First-principles data

At the r²SCAN level, cubic Laves phase UIr2 shows a bulk elastic modulus of 213 GPa.